compound, symmetry, case, method, remark, result
Mg4ZrAg, P4/mmm, "(101) surface, ending in Mg over Mg and ZrAg", r²SCAN, -, half the trace of the surface stress tensor (tensile positive) 1.3 N/m
Ta3S5, "P1, no. 1", "(1 0 -1) surface plane, Ta-terminated, with 5 S beneath", r²SCAN, -, work function Φ 4.5 eV
Mg2Si2AsP3, C2, Li on Mg's site, r²SCAN with HSE06 band edges, -, charge-state transition level (0/−) referenced to the VBM 0.16 eV; charge-state transition level (0/−) under the CBM 1.77 eV
LiAlSi2O6, C2/c, Ni on Li's site, r²SCAN with HSE06 band edges, further charges may be stable, "zero-phonon line for hole capture in charge state 0 4.56 eV; lattice reorganization energy λ (h⁺ capture, initial q = 0) 1.28 eV; mean energy of the phonons coupled to hole capture by a centre of charge 0 69 meV; lower-bound Huang-Rhys factor for capture of a hole by the defect with charge 0 18.6; ΔEb (classical, nonradiative hole capture, q = 0) 2.09 eV; photoluminescence peak energy for radiative recombination of a valence-band hole with the defect in charge state 0 3.27 eV"
LiLa2IrO6, P21/c, "(010) surface, ending in O over O", r²SCAN, -, local magnetic moment of the topmost Ir atoms 0.73 μB
GaAl3N4, P-43m, "Ga on Al's site, in the growth that favours it most", r²SCAN with HSE06 band edges, -, "E_f(q = 0, EF = E_VBM) 0.05 eV"
Sr6ScRu2O12, C2/m, "(110) surface, ending in O over Sr", r²SCAN, -, work function Φ 3.2 eV
ScCoGe, "Pnma, no. 62", "(0 0 1) surface plane, Sc-terminated, with Ge beneath", r²SCAN, -, local magnetic moment of the topmost Co atoms 1.55 μB
MgAgAs-type ScAuSn, -, "native Au interstitial, in the growth that favours it most", r²SCAN with HSE06 band edges, -, "E_f(q = +1, EF = E_VBM) 1.35 eV; E_f(q = 0, EF = E_VBM) 1.30 eV; E_f(q = -1, EF = E_VBM) 1.36 eV"
Sc3InS6, "R3, no. 146", "interstitial H, in the growth that favours it most", r²SCAN with HSE06 band edges, -, "E_f(q = +1, EF = E_VBM) -0.23 eV; E_f(q = -1, EF = E_VBM) 4.13 eV"
K3Ge(OH)S3·H2O, P-1, "S vacancy, site 2i at 0.23 0.27 0.91", r²SCAN with HSE06 band edges, further charges may be stable, charge-state transition level (2+/0) referenced to the VBM 1.74 eV; charge-state transition level (2+/0) under the CBM 2.53 eV
tetragonal YOF, "P4/nmm, no. 129", "(0 0 1) surface plane, terminated by half a plane of F, with Y beneath, from the bulk band edges", HSE, -, conduction band minimum below the vacuum level 1.3 eV
SrV2O6, "C2/m, no. 12", "native O interstitial, in the growth that favours it most", r²SCAN with HSE06 band edges, "The perfect crystal gains by a distortion that a defect or a carrier set off in another calculation, so it is probably unstable at 0 K, and these numbers are for the undistorted form", formation energy (EF = Eg/2) 1.56 eV
orthorhombic SrSnO3, "Pnma, no. 62", Al on the Sn site, r²SCAN with HSE06 band edges, further charges may be stable, "PL FWHM (300 K, electron capture, initial charge 0) 0.62 eV"
W2NiB2, "Immm, no. 71", "(1 1 2) surface plane, B-terminated, with W beneath", r²SCAN, -, surface energy σ 3.2 J m⁻²
orthorhombic YF3, -, "O diffusing interstitially, neutral charge state", RPA+ on r²SCAN's orbitals, this method missed its lab check, energy barrier for migration in three dimensions 0.82 eV